Calculated properties

The (100) surface plane of ZrSnGe₂O₇ in C2 (O termination above half a layer of O, Ge, half a layer of O and ZrSnO) was studied in r²SCAN, where its energy of occupied surface states above the valence band maximum equals 0.13 eV, its energy separation of unfilled surface states below the conduction-band bottom equals 0.52 eV and its direction-averaged surface stress (tensile positive) equals 0.5 N/m. Within r²SCAN, the (001) surface of BaYF5 in C2/c (ending in F over F and BaYF) is found to have an energy of occupied surface states above the valence band maximum of 0.45 eV, an energy separation of unfilled surface states below the conduction-band bottom of 0.53 eV and a direction-averaged surface stress (tensile positive) of 1.2 N/m. Within r2SCAN+U, the (001) surface plane of MgV₄O₁₀ in P1̄ (O termination above V) is found to have an energy of occupied surface states above the valence band maximum of 0.26 eV and a direction-averaged surface stress (tensile positive) of 0.6 N/m. The (101) surface of rutile ZnF2 in P42/mnm (ending in F over Zn) was studied in r²SCAN, where its energy of occupied surface states above the valence band maximum equals 0.31 eV and its direction-averaged surface stress (tensile positive) equals 1.2 N/m. The (010) surface plane of monoclinic La₂NiMnO₆ (2 O termination above La₂NiMnO₂) was studied in r2SCAN+U, where its energy of occupied surface states above the valence band maximum equals 0.13 eV, its energy separation of unfilled surface states below the conduction-band bottom equals 0.42 eV and its direction-averaged surface stress (tensile positive) equals 0.8 N/m. Within r²SCAN, the (001) surface plane of YSnF₇ in P2₁/c (F termination above F, F (out of SnF), Sn (out of SnF) and 2 F) is found to have an energy of occupied surface states above the valence band maximum of 1.16 eV and a direction-averaged surface stress (tensile positive) of 0.8 N/m. The (010) surface plane of LiGe₂N₃ in Cmc2₁ (LiGe₂N₂ termination above N) was studied in r²SCAN, where its energy of occupied surface states above the valence band maximum equals 0.16 eV, its energy separation of unfilled surface states below the conduction-band bottom equals 0.55 eV and its direction-averaged surface stress (tensile positive) equals -0.7 N/m. The (021) surface plane of LaBiO₄ in C2/c (half a layer of O termination above O, half a layer of O and O) was studied in r²SCAN, where its energy of occupied surface states above the valence band maximum equals 0.67 eV and its direction-averaged surface stress (tensile positive) equals 0.6 N/m. The (20-1) surface of Gd3ONSe2 in C2/m (ending in O over Gd) was studied in r²SCAN, where its energy of occupied surface states above the valence band maximum equals 0.16 eV and its direction-averaged surface stress (tensile positive) equals 1.6 N/m. Within r²SCAN, the (110) surface plane of beta-Li₃TaO₄ (Li₂O₂ termination above Li) is found to have an energy of occupied surface states above the valence band maximum of 0.33 eV, an energy separation of unfilled surface states below the conduction-band bottom of 0.13 eV and a direction-averaged surface stress (tensile positive) of -0.8 N/m. Within r²SCAN, the (10-1) surface of Ba4Cu2O7 in P21/c (ending in Ba over O, O and CuO) is found to have an energy of occupied surface states above the valence band maximum of 0.18 eV and a direction-averaged surface stress (tensile positive) of 1.0 N/m. Within r2SCAN+rVV10, the (100) surface of Cs2ZnBr4 in Pnma (ending in Cs over 2 Br, Br, Zn and Cs) is found to have an energy of occupied surface states above the valence band maximum of 0.61 eV and a direction-averaged surface stress (tensile positive) of 0.1 N/m. The (100) surface plane of Cs₃CoBr₅ in I4/mcm (Cs termination above 2 Br) was studied in r2SCAN+U+rVV10, where its energy of occupied surface states above the valence band maximum equals 0.15 eV and its direction-averaged surface stress (tensile positive) equals 0.2 N/m. The (110) surface plane of MgNb₂O₄ in Pbcm (2 Nb termination above 3 O) was studied in r²SCAN, where its energy of occupied surface states above the valence band maximum equals 0.21 eV, its energy separation of unfilled surface states below the conduction-band bottom equals 1.07 eV and its direction-averaged surface stress (tensile positive) equals 2.6 N/m. The (101) surface of triclinic CuWO4 in P-1 (ending in O over O) was studied in r²SCAN, where its energy of occupied surface states above the valence band maximum equals 0.10 eV, its energy separation of unfilled surface states below the conduction-band bottom equals 0.35 eV and its direction-averaged surface stress (tensile positive) equals 0.4 N/m. The (011̄5) surface plane of BaMg₂(PO₄)₂ in R3̄ (O termination above O) was studied in r²SCAN, where its energy of occupied surface states above the valence band maximum equals 0.85 eV, its energy separation of unfilled surface states below the conduction-band bottom equals 0.58 eV and its direction-averaged surface stress (tensile positive) equals 0.5 N/m. The (010) surface plane of Au₂Sb₃Xe₂F₁₉ in P1̄ (half a layer of F termination above Xe) was studied in r2SCAN+rVV10, where its energy of occupied surface states above the valence band maximum equals 0.39 eV, its energy separation of unfilled surface states below the conduction-band bottom equals 0.40 eV and its direction-averaged surface stress (tensile positive) equals 0.3 N/m. Within r2SCAN+U, the (100) surface of V2WO6 in P42/mnm (ending in 3 O over V2W) is found to have an energy of occupied surface states above the valence band maximum of 0.29 eV and a direction-averaged surface stress (tensile positive) of 0.5 N/m. The (101̄1) surface plane of AgCSO₃F₃ in R3̄ (F termination above AgO) was studied in r2SCAN+rVV10, where its energy of occupied surface states above the valence band maximum equals 0.11 eV and its direction-averaged surface stress (tensile positive) equals 0.1 N/m. The (110) surface plane of KNiGa₂(PO₄)₃·2H₂O in C2/c (O termination above H, half a layer of O and P) was studied in r2SCAN+U, where its energy of occupied surface states above the valence band maximum equals 1.04 eV, its energy separation of unfilled surface states below the conduction-band bottom equals 1.14 eV and its direction-averaged surface stress (tensile positive) equals 1.2 N/m. Within r²SCAN, the (102) surface plane of Pr₆N₃S₄Br in Pnma (S termination above 2 Pr) (remark: 4f levels left out) is found to have an energy of occupied surface states above the valence band maximum of 0.65 eV, an energy separation of unfilled surface states below the conduction-band bottom of 0.68 eV and a direction-averaged surface stress (tensile positive) of 0.6 N/m. Within r²SCAN, the (110) surface of MgAlBO4 in Pnma (ending in BO over 2 O and O) is found to have an energy of occupied surface states above the valence band maximum of 1.26 eV, an energy separation of unfilled surface states below the conduction-band bottom of 1.69 eV and a direction-averaged surface stress (tensile positive) of -0.4 N/m. The (111̄) surface plane of PdAu₂F₈ in P2₁/c (half a layer of F termination above F (out of AuF), Au (out of AuF), half a layer of F and F) was studied in r²SCAN, where its energy of occupied surface states above the valence band maximum equals 0.55 eV, its energy separation of unfilled surface states below the conduction-band bottom equals 0.49 eV and its direction-averaged surface stress (tensile positive) equals 0.2 N/m. Within r2SCAN+rVV10, the (011) surface of C5H6N3NaO7 in P21/m (ending in half a plane of H over O, half a plane of H and Na) is found to have an energy of occupied surface states above the valence band maximum of 0.13 eV and a direction-averaged surface stress (tensile positive) of -0.1 N/m.